Simulation summary

At the mBEEF level, Ca4N2ClI in R-3m, rhombohedral shows a formation energy of -1.52 eV per atom. According to optB88-vdW, the cesium iridium sulfide CsIrS2 in P63/mmc, hexagonal has a formation energy of -0.84 eV per atom. According to DFT (PBEsol), the calcium zinc oxide Ca3ZnO4 in Cmmm, orthorhombic has a formation energy of -2.60 eV per atom. According to RPA@r2SCAN, intermetallic ZrAu in P4/nmm, tetragonal has a formation energy of -0.56 eV per atom. According to DFT (r2SCAN), the sodium mercury tin selenide Na2HgSnSe4 in I-4, tetragonal has a formation energy of -0.76 eV per atom. At the DFT (r2SCAN) level, intermetallic InSnBi in F-43m, cubic shows a formation energy of 0.19 eV per atom. According to DFT (PBEsol), MoSi5C6 in P3m1, trigonal has a formation energy of -0.08 eV per atom. At the hybrid DFT (HSE06) level, intermetallic AuLiCu2 in P4/mmm, tetragonal shows a formation energy of -0.21 eV per atom. According to DFT (r2SCAN), the zirconium molybdenum nitride ZrMo2N3 in P4/mmm, tetragonal has a formation energy of -0.72 eV per atom. At the SevenNet-0 (machine-learned potential) level, the zirconium copper hydride Zr2CuH2 in I4/mmm, tetragonal shows a formation energy of -0.36 eV per atom. According to MS1, the hafnium tantalum nitride HfTa2N in P4/nmm, tetragonal has a formation energy of -0.82 eV per atom. At the hybrid DFT (HSE06) level, the platinum zinc fluoride PtZnF4 in I-4, tetragonal (remark: doubtful: it includes the strain energy of another functional's geometry) shows a formation energy of -1.72 eV per atom. At the hybrid DFT (HSE06) level, PbZn2HgSe2Te2 in Cm, monoclinic shows a formation energy of -0.48 eV per atom. According to optPBE-vdW, intermetallic TiPt2Ni in P4/mmm, tetragonal has a formation energy of -0.78 eV per atom. At the MS-B86bl level, the strontium iridium oxide SrIr2O6 in P-31m, trigonal shows a formation energy of -1.09 eV per atom. At the r2SCAN+rVV10 level, intermetallic Al6Sn5 in R-3c, rhombohedral shows a formation energy of 0.15 eV per atom. According to DFT (PBEsol), the nickel niobium vanadium oxide NiNbVO6 in P1, triclinic has a formation energy of -2.06 eV per atom. According to vdW-DF-cx, CsRbIBr in Imm2, orthorhombic has a formation energy of -2.08 eV per atom. According to PET-OMat-S (machine-learned potential), intermetallic ScCu2Al3 in P6/mmm, hexagonal has a formation energy of -0.33 eV per atom. At the PET-OMat-S (machine-learned potential) level, B2 VRu in Pm-3m, cubic shows a formation energy of -0.22 eV per atom. According to hybrid DFT (HSE06), the yttrium scandium arsenide YScAs2 in R-3m, rhombohedral (remark: doubtful: it includes the strain energy of another functional's geometry) has a formation energy of -1.71 eV per atom. According to OFR2, the lanthanum rhodium platinum boride LaRh2PtB in P4/mmm, tetragonal has a formation energy of -0.76 eV per atom. At the DFT (r2SCAN) level, the cadmium zinc selenide CdZn3Se4 in P-43m, cubic shows a formation energy of -0.81 eV per atom. According to DFT (PBEsol), Sn3Se2Te in C2/c, monoclinic has a formation energy of -0.38 eV per atom.